Calculated properties

alpha-Al2O3 (R-3c), tellurium atom occupying an oxygen lattice site (Te_{O}), μ_tot(q = +6) = 0 μB, μ_tot(q = +5) = 1 μB; DFT-r2SCAN (remark: it has rearranged away from the named sites; the same atoms are lower as another defect; an unsure charge correction; such values missed their lab check); spectral width of the emission at T = 0 K (e⁻ capture, initial q = +6) 0.69 eV
Si on C's site near the interface of nitrided SiO2 on the polar faces of 4H-SiC, 0.7 Å into the 4H-SiC from interface 1, the Si face, (0001), of 4H-SiC against nitrided SiO2, at a site bonded to 4 Si; TASK (remark: one site in one model; includes a wider rearrangement of the stack; its rebonding leaves an atom further out short of a bond; not converged with the cell's size; the same calculation in HSE06 missed its lab check); disproportionation energy U_eff for 2 D^q → D^(q+1) + D^(q−1), q = +3 -1.83 eV
HCOOH(ads) → CHOH(ads) + O(ads) on Ir(111) with 1.9 nm⁻² of preadsorbed hexafluoroacetylacetonate, 1.61 nm² cell, hfac: hexafluoroacetylacetonate; RPBE//rev-vdW-DF2 (remark: the reactant is unbound in this method, so this means little); activation energy from the adsorbed reactant 1.56 eV
bare Mo(110), band of the rock of CH3 bonded to N (the 3rd highest in wavenumber of 4 such; one mode per cell) at the reacting site before the step NMe2* + H* → HNMe2 (earlier: HNMe2 dissociates at a bond to H), 1.1 nm² cell; DFT-PBEsol (remark: such values missed their lab check in r2SCAN+rVV10); vibrational frequency in the harmonic approximation 1023 1/cm
C_i near the SiO2/Si(001) interface in model 2, 1.3 Å into Si from interface 1, 3 Si bonds at q = +1, 3 Si bonds at q = -2; HISS (remark: one site in one model; one charge is only metastable; its rebonding leaves an atom further out short of a bond; the same calculation in HSE06 missed its lab check); -1/-2 CTL with respect to the VBM of Si 1.78 eV
In-substituted 3C-SiC (F-43m) at a doping level of 3.0×10²¹ atoms/cm³ (6.25% of C lattice positions), without spin-orbit coupling, periodic arrangement of neutral dopant atoms, undoped bulk r2SCAN cell dimensions; DFT-r2SCAN (remark: not checked against measurements; the valence band edge is ill-defined); energy shift on doping of the lowest component of the split valence band maximum in the majority-spin channel -0.566 eV; majority-spin spectral weight of the lowest VBM sublevel 67 %; doping-induced valence-band-edge shift ΔE_v for the second-lowest split component (majority spin) 1.867 eV; majority-spin spectral weight carried by the second-lowest level arising from the splitting of the valence band maximum (VBM) 24 %
Al(CH3CH(CH2)CH3)3I(a) → Al(CH3CH(CH2)CH3)2I(a) + CH3CH(CH2)CH3(a) on Al-terminated D0_23-type ZrAl3(110); harmonic transition-state theory on rev-vdW-DF2 (remark: this method missed its lab check on barriers; an adsorbate has partly split; an earlier saddle may be higher; the saddle is mainly another motion than the bond's breaking); log₁₀ of the forward rate constant k_f (s⁻¹) at 200 °C 3.4; log₁₀ of the forward rate constant k_f (s⁻¹) at 300 °C 4.9; log₁₀ of the forward rate constant k_f (s⁻¹) at 400 °C 5.9
amorphous indium gallium zinc oxide with an atomic ratio of In:Ga:Zn = 3:1:2, In atom (neighbours O at 2.04, 2.08, 2.18, 2.22 and 2.28 Å; nearest metal Zn at 3.14 Å; 2.27 Å from the defect) at an O vacancy (charge +2; the missing O was bonded to 4 In; nearest metals In at 2.3 Å, In at 2.4 Å, In at 2.5 Å, In at 2.6 Å and Ga at 3.5 Å); DFT-r2SCAN (remark: not checked against measurements; a learned potential made the glass; without the cell's charged background, about 0.2 eV higher per unit of positive charge; with the core hole its sign may differ); initial-state contribution to the In 1s binding energy shift from the average over In atoms in the defect-free film 0.64 eV; initial-state In 1s core-level binding energy shift relative to the same atom in the defect-free structure 0.54 eV
a single Cu adatom at an A step (with a square microfacet) of Pd(111); RPBE (remark: the slab's magnetism may be an artefact); E_step − E_terrace (adatom at the lower step edge) -0.620 eV
gaseous SnEt2, name: diethyltin; binary-encounter-Bethe (BEB) theory on G0W0 levels//ωB97X-D3(BJ) (remark: not checked against measurements); peak position of the electron-impact ionization cross section 64 eV
bilayer of boron phosphide on WSSe (S-W-Se from the bottom) sliding from AbA Ba to AbA Cb stacking, site order bottom to top, uppercase = anion, coherently strained layers; DFT (LDA) (remark: not checked against measurements); lattice parameter 3.186 Å; change in the electrostatic potential rise from the vacuum below to the vacuum above 80.6 mV; switchable 2D polarisation (half the magnitude of the change in vertical dipole per unit area) 0.357 pC/m; sliding barrier (out of AbA Cb stacking) 26.49 meV per unit cell; sliding barrier per area (out of AbA Cb stacking) 3.013 meV/Å²; sliding barrier (out of AbA Ba stacking) 0.60 meV per unit cell
monoclinic HfO2 (P21/c), vacancy–indium complex (v_{O}–In_{Hf}), ground-state structure at each charge state q; HSEsol (remark: not checked against measurements); relaxation volume in charge state -1 with the Fermi level at the valence band maximum 1.7 Å^3; relaxation volume ΔV_rel of the -1 charge state, Fermi energy at the conduction band edge -0.1 Å^3; dE_f/dε_∥ ((001) biaxial strain, tension positive, charge state -1, E_F = E_VBM) 4 meV/%; dE_f/dε (uniaxial stress ∥ [100], tensile ε > 0, q = -1, E_F = E_VBM) -21 meV/%